Task: estimate the optB86b-vdW result for AuSeCl [#2].
Answer: V/N 26.4 Å³/atom

Task: estimate the GGA-PBEsol result for MnCoNiMg [#216].
Answer: V/N 12.0 Å³/atom

Q: What does PET-MAD-S 1.6 (machine-learned potential) give for Ta₂VSi₂Ge [#65]?
A: The V/N is 15.2 Å³/atom.

Task: estimate the HISS+SOC result for LaAu₂Zn₂ [#139].
Answer: V/N 21.0 Å³/atom